Simulation summary

With r2SCAN+rVV10, we obtain for substitutional P on the As site (P_As) in Na3AsSe3 (P2_13) (sublattice concentration 1/4) (remark: doubtful: it includes the strain energy of another functional's geometry) a substitution energy E_sub of 0.1 eV.

With rev-vdW-DF2, we obtain for SnGeSb4Te8 (P2/m) (remark: doubtful: the gap is so narrow that the bands may be crossed or inverted) a calculated band-gap energy of 0.1 eV.

Calculations on a (110) slab of chalcopyrite CuInTe2 (film thickness 8.9 Å) with GGA-PBE yield an electron affinity χ of 4.0 eV.

With PBE+D3(BJ), we obtain for substitutional Cd on the Au site (Cd_Au) in P-AuBr (sublattice concentration 1/16) a highest spin moment of any atom of 0.187 Bohr magnetons.

With r²SCAN, we obtain for substitutional In on the Si site (In_Si) (site 3 of 4) in Si6C5Ge (Pmm2) (sublattice concentration 1/24) a N(E) within ~0.4 eV of EF of 0.050 states/eV per atom.

Calculations on a (010) slab of HfSiO4 (Cmmm) (film thickness 9.8 Å) with r2SCAN+D3(BJ)-ATM yield an ionization energy of 7.0 eV.

Calculations on BaSrTi2O6 (I4mm) with RPBE (remark: doubtful: the cell and its end members may not have kept one structure) yield a mixing enthalpy with respect to P4mm BaTiO3 and P4mm SrTiO3 of 7.892 meV per atom.

Calculations on a (11-20) slab of Mg3ZnO4 (R-3m) (film thickness 7.6 Å) with PBE+D3(BJ) yield an electron affinity χ of 3.0 eV.

With HSE06@PBE, we obtain for the (001) surface of ZnSn2O5 (Cmcm) (10.4 Å film) an electron affinity χ of 5.8 eV.

Calculations on a (11-20) slab of GaAl4As4Sb (R3m) (film thickness 6.2 Å) with optB88-vdW (remark: doubtful: it includes the strain energy of another functional's geometry) yield a surface energy γ of 0.8 J m⁻².

Calculations on a (001) slab of YN (Fm-3m) (film thickness 7.2 Å) with LDA yield a surface energy γ of 1.3 J m⁻².

Calculations on a 2D sheet of In5GaTe3Se3 (Cm) (1-layer-thick film) with PBE+D3(BJ) yield a cleavage energy of 0.3 J m⁻².

Calculations on a (001) slab of Ge-III (H-passivated thin film, t = 5.3 Å) with GGA-PBEsol yield a γ (relative to bulk and molecular H2) of 0.481 J m⁻².

With GGA-PBE, we obtain for SnSi2C3 (Imm2) a conduction-band effective mass of 0.29 mₑ.

With PBE0@PBE, we obtain for the (11-20) surface of wurtzite AlN (P63mc) (9.4 Å film) a calculated min. direct gap of 4.911 eV. Experiment gives bulk AlN (P63mc) a band gap of 6.1 eV (direct).

Calculations on substitutional In on the Cd site (In_Cd) in MgCdZn2O4 (Pmm2) (-3% biaxial strain in the (100) plane ({100} in the parent tetragonal cell), 1/4 doping) with PET-MAD-S 1.6 (machine-learned potential) yield a substitution energy E_sub of -0.8 eV.